DFT results

| Formula | Case | Theory | Remark | Result |
|---|---|---|---|---|
| TiN(111) with a full monolayer of O at the next-layer N lattice sites and 1/3 ML H bonded to O | reaction O-[C6H11]* + Ru(EtCp)2 → O-Ru(EtCp)* + [C6H11]EtCp (Ru(EtCp)2 = bis(ethylcyclopentadienyl)ruthenium) at a full inhibitor layer of 3-hexyne (bound by hexyne + H* → C6H11*; 3.1 per nm²), less one molecule per cell,, 1.62 nm² surface unit cell, gas-phase pressure of 10 Pa | transition-state theory on rev-vdW-DF2//r2SCAN+rVV10 | not checked against measurements; a surface atom is drawn up, over an unknown barrier; from a constrained structure, not a true saddle; other bonds change too; the final products' energy is unknown; with estimated vibrations | log10 of the net rate per site in s⁻¹, ignoring competing reactions (150 °C) -60.3; log10 of the net rate per site in s⁻¹, ignoring competing reactions (250 °C) -48.9; log10 of the net rate per site in s⁻¹, ignoring competing reactions (350 °C) -41.2 |
| W (110), bare | reaction [C5H14NSi]* + Si(OH)(OtBu)3 → OH* + [C5H14NSi]Si(OtBu)3* (Si(OH)(OtBu)3 = tris(tert-butoxy)(hydroxy)silane) at a full inhibitor layer of (dimethylamino)trimethylsilane (bound by SiMe3(NMe2) → SiC5H14N* + ½ H2; 2.0 per nm²), less one molecule per cell,, 1.48 nm² surface unit cell, gas-phase pressure of 10 Pa | transition-state theory on rev-vdW-DF2//r2SCAN+rVV10 | not checked against measurements; from a constrained structure, not a true saddle; with estimated vibrations | log10 of the rate constant of the reaction from the adsorbed state in s⁻¹ (250 °C) -22.8 |
| pristine amorphous HfO2 | reaction [C4H9S]* + Hf(NMe2)4 → NMe2* + [C4H9S]Hf(NMe2)3 (Hf(NMe2)4 = tetrakis(dimethylamido)hafnium) at a full inhibitor layer of butanethiol (bound by BuSH → C4H9S* + H*; 0.8 per nm²), in-plane cell area 1.19 nm² | HSE06-D3(BJ)//r2SCAN+rVV10 | not checked against measurements; one patch of a glass that a learned potential made | reaction energy (from the separated reactants to the separated products) 0.30 eV |
| bare TaN(100) (cubic, distorted) | reaction MoOCl4 → MoCl4* + O*, in-plane cell area 1.54 nm² | RPBE//r2SCAN+rVV10 | not checked against measurements; a structure isn't fully relaxed; its electronic state is in doubt; the ideal slab's distortion is peculiar to this cell | reaction energy (from the separated reactants to the adsorbed products, with the surface annealed) -4.61 eV |
| Ru (0001), bare | reaction Ru(tmm)(CO)3 → C7H5O3Ru* + H* (by C-H scission; Ru(tmm)(CO)3 = tricarbonyl(trimethylenemethane)ruthenium) at a full inhibitor layer of (dimethylamino)dimethyl(octyl)silane (bound by SiMe2(nOct)(NMe2) → SiC12H28N* + ½ H2; 1.9 per nm²), less one molecule per cell,, in-plane cell area 1.57 nm² | r2SCAN+rVV10 | the reference layer relaxed to a lower form | reacting C-H distance at the transition state 1.49 Å; reacting H-Ru distance at the transition state 1.67 Å; reacting C-Ru distance at the transition state 2.16 Å |
| amorphous SiO2 film surface with an areal OH density of 4.1/nm² | reaction O-H* + HfCl4 → O-HfCl3* + HCl at a full inhibitor layer of (tert-butyl)(dimethylamino)dimethylsilane (bound by SiMe2(tBu)(NMe2) + H* → SiC6H15* + C2H7N; 2.1 per nm²), less one molecule per cell,, 1.45 nm² surface unit cell, gas-phase pressure of 10 Pa | transition-state theory on r2SCAN+rVV10 | not checked against measurements; one patch of a glass that a learned potential made; the slab has a lower form; with estimated vibrations | Arrhenius activation energy of the reaction from the adsorbed state (250 °C) 0.54 eV; log10 of the prefactor of the reaction from the adsorbed state in s⁻¹ (250 °C) 13.1; log10 of the rate constant of the reaction from the adsorbed state in s⁻¹ (250 °C) 7.9; log10 of the reverse rate constant in s⁻¹ (250 °C) 11.6; log10 of the reaction probability per collision (250 °C) 0.0 |
| Cu (111), bare | reaction [C6H6N]* + TiBr4 → Br* + [C6H6N]TiBr3 at a full inhibitor layer of aniline (bound by aniline → C6H6N* + ½ H2; 5.4 per nm²), less one molecule per cell,, 1.48 nm² surface unit cell, gas-phase pressure of 10 Pa | transition-state theory on rev-vdW-DF2//r2SCAN+rVV10 | not checked against measurements; a lower path may exist; from a constrained structure, not a true saddle; the top may be a constrained point on the way into the layer; with estimated vibrations | log10 of the net rate per site in s⁻¹, ignoring competing reactions (250 °C) -12.8; log10 of the net rate per site in s⁻¹, ignoring competing reactions (400 °C) -10.0; log10 of the net rate per site in s⁻¹, ignoring competing reactions (550 °C) -8.2 |
| amorphous Al2O3 film surface with an areal OH density of 7.2/nm² | Mo(CO)6 adsorbed on a full inhibitor layer of trimethoxy(phenyl)silane (bound by SiPh(OMe)3 + H* → SiC8H11O2* + CH4O; 1.8 per nm²), 1.11 nm² surface unit cell, gas-phase pressure of 10 Pa | transition-state theory on ωB97M-V//r2SCAN+rVV10 | not checked against measurements; one patch of a glass that a learned potential made; the slab has a lower form; with estimated vibrations | log10 of the equilibrium fractional coverage by the intact molecule, ignoring reactions (250 °C) -6.4 |
| amorphous MoO3, OH coverage 4.1 nm⁻² (native MoOx model) | reaction O-H* + Ru(cymene)(chd) → O-Ru(chd)(cymene·H)* (Ru(cymene)(chd) = (1,3-cyclohexadiene)(p-cymene)ruthenium), 1.46 nm² surface unit cell, gas-phase pressure of 10 Pa | transition-state theory on optB88-vdW//r2SCAN+rVV10 | r2SCAN+rVV10 missed its lab check on sticking probabilities; a lower path may exist; a spin crossing wasn't calculated; a structure isn't fully relaxed; its electronic state is in doubt; one patch of a glass that a learned potential made; with estimated vibrations | log10 of the rate constant of the reaction from the adsorbed state in s⁻¹ (250 °C) -3.7 |
| Mo (110), bare | reaction MoF6 → MoF5* + F* at a full inhibitor layer of acetylacetone (enol) (bound by Hacac → C5H7O2* + ½ H2; 3.3 per nm²), 1.54 nm² surface unit cell, gas-phase pressure of 10 Pa | transition-state theory on r2SCAN+rVV10 | not checked against measurements; a product has no bond to the surface, and might desorb; each molecule is taken to wait as the bound ion; the adsorbed precursor is ionized, so this holds only at about one per cell; the product can fall back, so it assumes a further step that takes 1 s; with estimated vibrations | log10 of the net rate per site in s⁻¹, ignoring competing reactions (250 °C) -3.3; log10 of the net rate per site in s⁻¹, ignoring competing reactions (400 °C) -0.7; log10 of the net rate per site in s⁻¹, ignoring competing reactions (550 °C) -2.3 |
| Mo(cht)(CO)2*-decorated amorphous Ta2O5 (4.7 OH per nm²), made by Mo(cht)(CO)3 → Mo(cht)(CO)2* + CO | reaction Mo(cht)(CO)2* + H2 → Mo(cht)(CO)2(H2) (which leaves the surface), in-plane cell area 1.27 nm² | r2SCAN+rVV10 | not checked against measurements; one patch of a glass that a learned potential made; the slab has a lower form | activation barrier (from the adsorbed state) 0.85 eV; transition-state energy (relative to the separated reactants) 0.71 eV; reaction energy (from the separated reactants to the adsorbed products) 0.38 eV; reaction energy (from the separated reactants to the separated products) 1.58 eV; desorption energy of the gaseous product 1.20 eV |
| Rh (111), bare | reaction MoO2Cl2 → MoO2Cl* + Cl* at a full inhibitor layer of aniline (bound by aniline → C6H6N* + ½ H2; 3.0 per nm²), less one molecule per cell,, 0.99 nm² surface unit cell, gas-phase pressure of 10 Pa | transition-state theory on r2SCAN+rVV10 | not checked against measurements; r2SCAN+rVV10's magnetism here may be an artefact; with estimated vibrations | Arrhenius activation energy of the reaction from the adsorbed state (400 °C) 1.01 eV; log10 of the prefactor of the reaction from the adsorbed state in s⁻¹ (400 °C) 13.2; log10 of the rate constant of the reaction from the adsorbed state in s⁻¹ (400 °C) 5.6; log10 of the reverse rate constant in s⁻¹ (400 °C) 12.4; log10 of the forward rate per site in s⁻¹, ignoring the reverse reaction (400 °C) 4.1 |